hydroxylated (101) face of α-cristobalite SiO2 with 4.9 OH nm⁻² present as single silanols, band of the O-H stretch of OH bonded to Si (2 modes per cell) at the reacting site before the step O-H* + GaMe3 → O-GaMe2* + CH4, 1.6 nm² per periodic cell by r²SCAN+rVV10 -> average bond length for the stretching mode 0.964 Å, longitudinal interatomic force constant (Cartesian IFC) of the bond 48.9 eV/Å²
otherwise clean Si(001)-2×1, band of the Ge-Cl stretch of Cl bonded to Ge (one mode per cell) at the reacting site before the step H* + Cl* → HCl(g) (at the two atoms of one dimer (Si-H and Ge-Cl)), 2.4 nm² cell by rev-vdW-DF2 -> average bond length for the stretching mode 2.211 Å